DFT results

amorphous oxide with a metal composition of In:Ga:Zn = 1:1:2, O atom (neighbours Zn at 1.91 Å (which has 4 O), Zn at 1.93 Å (4 O), In at 2.06 Å (5 O)), quenched sample no. 7, free of defects; HSE06 ΔSCF on r2SCAN geometries (remark: not checked against measurements; a learned potential made the glass); O 1s core-level binding energy shift relative to the O average in the defect-free film -0.41 eV
amorphous oxide with a metal composition of In:Ga:Zn = 3:1:1, O atom (of those within 4 Å) whose 1s level changes most at an O vacancy (charge 0); LAK ΔSCF on r2SCAN geometries (remark: not checked against measurements; a learned potential made the glass; some sites may ionize in a larger cell; some sites aren't minima in HSE06; some sites include a lasting rearrangement of the glass); mean shift in O 1s core-electron binding energy (ΔCEBE) across 31 sites, measured from the oxygen average in the defect-free film 0.08 eV; O 1s chemical shift with respect to the average O 1s binding energy in the defect-free film, lowest of 31 sites -0.63 eV; maximum ΔE$_B$(O 1s) over 31 sites, referenced to the mean for O in the defect-free film 0.82 eV; O 1s ΔBE spread (1σ over 31 sites) 0.42 eV; O 1s XPS binding energy shift from the oxygen average of the defect-free film, mean of the 3 sites coordinated to 2 In and 1 Ga -0.01 eV; average O 1s binding energy shift of the 3 O atoms coordinated by 2 In, 1 Ga and 1 Zn, with respect to the O average in the defect-free film 0.31 eV
amorphous oxide with a metal composition of In:Ga:Zn = 1:2:1, O atom (neighbours Ga at 1.82 Å (which has 4 O), Ga at 1.87 Å (4 O), In at 2.24 Å (6 O); 2.72 Å from the defect) at an O vacancy holding one H (charge +1; as H on metal; the missing O was bonded to 2 Ga and 1 Zn; nearest metals Ga at 1.6 Å, Zn at 2.6 Å, Ga at 2.7 Å, Ga at 2.9 Å and Ga at 3.1 Å); r2SCAN ΔSCF (remark: not checked against measurements; a learned potential made the glass; without the cell's charged background, about 0.2 eV higher per unit of positive charge); O 1s core-level binding energy shift relative to the O average in the defect-free film 0.51 eV
amorphous In-Ga mixed oxide with a molar In-to-Ga ratio of 3:1, O atom (neighbours Ga at 1.87 Å (which has 5 O), In at 2.17 Å (5 O), In at 2.21 Å (6 O), In at 2.30 Å (5 O); 2.55 Å from the defect) at an O vacancy holding two H (charge 0; as two H on metals; the missing O was bonded to 3 In and 1 Ga; nearest metals In at 2.1 Å, Ga at 2.2 Å, In at 2.3 Å, In at 2.4 Å and In at 3.3 Å); LAK ΔSCF on r2SCAN geometries (remark: not checked against measurements; a learned potential made the glass); O 1s core-level binding energy shift relative to the O average in the defect-free film -0.17 eV
bare Ta(110), O atom (in C5MoO5; bonded to C; one of 2 alike) of the adsorbed product of the step Mo(CO)6 → Mo(CO)5* + CO*, coverage 0.81 per nm²; r2SCAN ΔSCF on r2SCAN+rVV10 geometries (remark: not checked against measurements; the product may have lower forms; a charge-transfer final state, so the main line may lie higher); core-level shift (CLS) of O 1s, after addition of the surface's pre-adsorption work function, with respect to O bound to C in the free hexacarbonylmolybdenum(0) molecule -2.57 eV; final-state (screening) part of the O 1s shift (relative to O bonded to C in gaseous hexacarbonylmolybdenum, after adding the adsorbate-free surface's work function) -2.22 eV
amorphous In-Ga mixed oxide with a molar In-to-Ga ratio of 2:1, O atom (neighbours Ga at 1.99 Å (which has 5 O), In at 2.15 Å (5 O), In at 2.19 Å (4 O), In at 2.19 Å (3 O); 2.84 Å from the defect) at an O vacancy holding one H (charge -1; as H on metal; the missing O was bonded to 4 In; nearest metals In at 2.0 Å, In at 2.2 Å, In at 2.4 Å, In at 2.6 Å and Ga at 3.4 Å); HSE06 ΔSCF on r2SCAN geometries (remark: not checked against measurements; a learned potential made the glass; it may ionize in a larger cell; metals trap two of the electrons, and in HSE06 such forms are almost never as stable as charge +1; includes a lasting rearrangement of the glass; without the cell's charged background, about 0.2 eV higher per unit of positive charge); O 1s core-level binding energy shift relative to the O average in the defect-free film 0.08 eV
amorphous In-Ga-Zn oxide (In:Ga:Zn = 5:1:6), hydroxyl's O at interstitial H (charge -1; with two electrons trapped on metals); LAK ΔSCF on r2SCAN geometries (remark: a learned potential made the glass; without the cell's charged background, about 0.2 eV higher per unit of positive charge; most sites may ionize in a larger cell; some sites aren't minima in HSE06; most sites include a lasting rearrangement of the glass; most sites are probably less stable than at charge +1); O 1s XPS binding energy shift from the oxygen average of the defect-free film, mean of the 7 sites coordinated to 1 In and 2 Zn 1.63 eV
amorphous HfO$_2$ film on amorphous SiO$_2$, O atom (bonded to 1 Si at 1.59 Å and 1 Hf at 2.02 Å with an angle of 160°; 5.0 Å from the defect's centre; 0.2 Å into the amorphous SiO2 from the interface) at interstitial O (charge -2; 1.4 Å into the amorphous SiO2 from the interface) in a stack; PBEsol ΔSCF on HSE06 geometries (remark: atoms' shifts narrowly missed their lab check; one small model of the interface; includes a wider rearrangement of the stack; a lower structure may be missing; includes this model's interface dipole); O 1s chemical shift from the average binding energy in the bulk-like region of the amorphous HfO$_2$ in the absence of the defect -0.04 eV; initial-state contribution to the O 1s core-level shift relative to the mean line position inside defect-free amorphous HfO$_2$ -0.86 eV; O 1s final-state shift, referenced to the mean peak position in the interior of the pristine amorphous HfO$_2$ 0.82 eV
monoclinic HfO$_2$, Sc$_{\mathrm{Hf}}$–Li$_{\mathrm{i}}$ center, charge 0, atom: O with 2 Hf at 2.05 to 2.12 Å, 1 Li at 2.09 Å and 1 Sc at 2.12 Å, 2.1 Å from the defect; HSE06 ΔSCF on r2SCAN geometries (remark: such values missed their lab check); O 1s binding energy shift with respect to the corresponding site in the pristine bulk -0.23 eV; O 1s core-level shift with respect to the site-averaged pristine bulk value -0.49 eV
amorphous In-Zn mixed oxide with a molar In-to-Zn ratio of 2:1, O atom (neighbours Zn at 1.92 Å (which has 4 O), In at 2.04 Å (5 O), In at 2.13 Å (6 O); 3.05 Å from the defect) at an O vacancy holding one H (charge -1; as H on metal; the missing O was bonded to 3 In and 1 Zn; nearest metals In at 1.8 Å, In at 2.3 Å, Zn at 2.7 Å, In at 3.7 Å and In at 3.8 Å); r2SCAN ΔSCF (remark: not checked against measurements; a learned potential made the glass; it may ionize in a larger cell; metals trap two of the electrons, and in HSE06 such forms are almost never as stable as charge +1; without the cell's charged background, about 0.2 eV higher per unit of positive charge); O 1s core-level binding energy shift relative to the O average in the defect-free film -1.03 eV
(101)-oriented α-cristobalite SiO$_2$ with a single-silanol surface concentration of 4.9 × 10¹⁴ cm⁻², O atom (in C8H21HfO4; bonded to H, C and Hf; donating an H bond to O) of reacted Hf(OEt)4 (turned into C8H21HfO4 (with H from the slab, on O)), surface coverage 0.61 nm⁻²; r2SCAN ΔSCF on r2SCAN+rVV10 geometries (remark: not checked against measurements; other products may be lower); core-level O 1s binding-energy shift (relative to O bonded to C and Hf in gaseous Hf(OEt)4, a mean over 4 such atoms) 2.20 eV; initial-state part of the O 1s shift (relative to O bonded to C and Hf in gaseous Hf(OEt)4, a mean over 4 such atoms) 2.16 eV; final-state (screening) part of the O 1s shift (relative to O bonded to C and Hf in gaseous Hf(OEt)4, a mean over 4 such atoms) 0.04 eV
amorphous oxide with a metal composition of In:Ga:Zn = 1:1:4, O atom (neighbours Zn at 1.88 Å (which has 4 O), Zn at 2.01 Å (4 O), In at 2.17 Å (4 O), In at 2.38 Å (4 O); 2.62 Å from the defect) at an O vacancy holding one H (charge -1; as H on metal; the missing O was bonded to 1 In, 1 Ga and 2 Zn; nearest metals Ga at 1.9 Å, Zn at 2.1 Å, In at 2.4 Å, Zn at 2.6 Å and In at 3.3 Å); HSE06 ΔSCF on r2SCAN geometries (remark: not checked against measurements; a learned potential made the glass; it may ionize in a larger cell; metals trap two of the electrons, and in HSE06 such forms are almost never as stable as charge +1; without the cell's charged background, about 0.2 eV higher per unit of positive charge); O 1s core-level binding energy shift relative to the O average in the defect-free film -0.68 eV